Q: What does r²SCAN with HSE06 band edges give for Pt2Si on Si(001), with segregated Al (remark: this method failed its lab check)?
A: The electron barrier is 0.61 eV and the hole barrier is 0.51 eV.

Q: What does HSE06 with r²SCAN's spin-orbit shift give for the 2D heterostructure ZrSeS/GeSe (remark: unreliable, as it has next to no gap)?
A: The calculated lower sheet's gap is 1.819 eV and the calculated upper sheet's gap is 1.376 eV.

Q: What does r²SCAN+rVV10 with HSE06 band edges give for tetragonal AlGaAs₂ (100) [zincblende (110)] deposited on tetragonal ZnSiAs₂ (110) (remark: not checked against measurements)?
A: The valence offset (film less substrate) is -0.11 eV and the conduction offset (film less substrate) is -0.05 eV.

Q: What does DFT-r2SCAN give for a largely disordered Ba₃Ca/amorphous HfO₂ gate stack, with 4.5 interfacial O atoms per nm² (remark: a learned potential made the glass)?
A: The work function of the parted electrode is 2.704 eV.

Task: estimate the r²SCAN+rVV10 result for P-6m2 WC(11-20) on R-3 CaPtF6(01-12).
Answer: shortest distance across 2.04 Å and interface dipole -1.04 eV

Task: estimate the r²SCAN with HSE06 band edges result for Ba on Cd2SeTe(001) (remark: this method failed a lab check: a barrier's change between two contacts on one III–V crystal; this method failed a lab check: a barrier's change between two nitrides or other such compounds on Si or Ge).
Answer: electron barrier -0.23 eV and hole barrier 1.33 eV

Q: What does r²SCAN+rVV10 with HSE06 band edges give for K(110) on Sc2O3(110) (bixbyite structure)?
A: The electron barrier is 1.07 eV.

Task: estimate the r²SCAN+rVV10 result for a film of Mo (110) on B-terminated MgB₂ (0001) (remark: this method failed its lab check).
Answer: work of separation 6.03 J/m², work of adhesion (at most twice the metal's surface energy) 6.03 J/m² and contact angle 38 degrees

Q: What does r²SCAN+rVV10 give for orthorhombic Sb₂S₃ (101) grown on orthorhombic YCuS₂ (100)?
A: The work of separation is 0.38 J/m², the shortest distance across is 2.44 Å and the interface dipole is -0.04 eV.

Task: estimate the r²SCAN+rVV10 result for cubic HfRu (110) grown on trigonal ZrS₂ (0001) (remark: this method failed a lab check: work of separation).
Answer: work of separation 2.15 J/m²

Q: What does r²SCAN+rVV10 give for orthorhombic YCuS₂ (100) grown on orthorhombic CaPtO₃ (011)?
A: The work of separation is 1.53 J/m², the shortest distance across is 1.69 Å and the interface dipole is 0.23 eV.

Q: What does r²SCAN+rVV10 give for cubic ThTe (111) grown on InSe (0001) (P-6m2) (remark: this method failed a lab check: work of separation)?
A: The work of separation is 2.25 J/m².